Simulation summary

compound & case & theory & result \\
\hline
transition state of the gas-phase silylation Ru(Me-amd)2(CO)2 + Si2H6 → Ru(Me-amd)(SiH3)(CO)2 + SiH3N(C(CH3)(NCH3))(CH3) & singlet path; Me-amd: N,N'-dimethylacetamidinate & ωB97X-D3(BJ) & Ru-N distance (breaking bond) 2.07 Å; Ru-N Mayer bond order (breaking bond) 0.60; Si-Si distance (breaking bond) 2.36 Å; Si-Si Mayer bond order (breaking bond) 0.90; Ru-Si distance (forming bond) 3.20 Å; Ru-Si Mayer bond order (forming bond) 0.14 \\
gaseous Ru(NMe2)2⁺ & doublet, cation of: bis(dimethylamido)ruthenium & ωB97X-D3(BJ) & Ru-N distance (center to ligand) 1.809 Å; N-Ru-N angle 112 degrees \\
reactant complex of the gas-phase ligand exchange Ru(Me-amd)2(CO)2 + SiH2Cl2 → Ru(Me-amd)Cl(CO)2 + SiH2ClN(C(CH3)(NCH3))(CH3) & singlet; Me-amd: N,N'-dimethylacetamidinate & ωB97X-D3(BJ) & Ru-N distance (bond that the reaction breaks) 2.11 Å; Ru-N Mayer bond order (bond that the reaction breaks) 0.43; Si-Cl distance (bond that the reaction breaks) 2.20 Å; Si-Cl Mayer bond order (bond that the reaction breaks) 0.93; Ru-Cl distance (bond that the reaction forms) 3.52 Å; Ru-Cl Mayer bond order (bond that the reaction forms) 0.06 \\
transition state of the gas-phase ligand exchange Ru(Me-amd)2(CO)2 + Al(CH3)3 → Ru(Me-amd)(CH3)(CO)2 + Al(Me-amd)(CH3)2 & singlet path, step 1 of 2; Me-amd: N,N'-dimethylacetamidinate & ωB97X-D3(BJ) & Ru-N distance (bond that the reaction breaks) 2.11 Å; Ru-N Mayer bond order (bond that the reaction breaks) 0.53; Al-C distance (bond that the reaction breaks) 2.01 Å; Al-C Mayer bond order (bond that the reaction breaks) 0.95; Ru-C distance (bond that the reaction forms) 3.01 Å; Ru-C Mayer bond order (bond that the reaction forms) 0.10 \\
transition state of the gas-phase ligand exchange Ru(Me-amd)2(CO)2 + Si2H6 → RuH(Me-amd)(CO)2 + CH3NC(CH3)N(CH3)SiH2SiH3 & singlet path, step 2 of 2; Me-amd: N,N'-dimethylacetamidinate & ωB97X-D3(BJ) & Ru-N distance (bond that the reaction breaks) 2.10 Å; Ru-N Mayer bond order (bond that the reaction breaks) 0.85; Si-H distance (bond that the reaction breaks) 1.78 Å; Si-H Mayer bond order (bond that the reaction breaks) 0.33; Ru-H distance (bond that the reaction forms) 1.64 Å; Ru-H Mayer bond order (bond that the reaction forms) 0.55 \\
the gas-phase protolysis Ru(EtCp)(dmpd) + N2H4 → Ru(NH2NH)(dmpd) + EtCpH & EtCpH: 1-ethylcyclopentadiene, dmpd: 2,4-dimethylpentadienyl & ωB97X-D3(BJ) & Ru-N distance (new bond in the first product) 1.95 Å; Ru-N Mayer bond order (new bond in the first product) 1.17; Hirshfeld charge on the Ru in the first product 0.34 e; H-C distance (new bond in the second product) 1.11 Å; H-C Mayer bond order (new bond in the second product) 0.92 \\
the transition state of the gas-phase reaction Ru(cyclo[CHCHCHCHN])(EtCp) + Si(NH2)4 → Ru(EtCp)(NH2) + Si(NH2)3(cyclo[NCHCHCHCH]) & singlet path, step 2 of 2; second reactant: a molecular model of an amino group; surface modeled: silicon nitride & ωB97X-D3(BJ) & Ru-N distance (bond that the reaction breaks) 2.93 Å; Ru-N Mayer bond order (bond that the reaction breaks) 0.03; Si-N distance (bond that the reaction breaks) 1.81 Å; Si-N Mayer bond order (bond that the reaction breaks) 0.92; Ru-N distance (bond that the reaction forms) 2.22 Å; Ru-N Mayer bond order (bond that the reaction forms) 0.36 \\
gas-phase ligand exchange Ru(Me-amd)2(CO)2 + Al(CH3)3 → Ru(Me-amd)(CH3)(CO)2 + Al(Me-amd)(CH3)2 & Me-amd: N,N'-dimethylacetamidinate & ωB97X-D3(BJ) & Ru-N distance (reacting bond in the first reactant) 2.09 Å; Ru-N Mayer bond order (reacting bond in the first reactant) 1.02; Hirshfeld charge on the Ru in the first reactant 0.42 e; Al-C distance (reacting bond in the second reactant) 1.96 Å; Al-C Mayer bond order (reacting bond in the second reactant) 1.05; Hirshfeld charge on the Al in the second reactant 0.59 e \\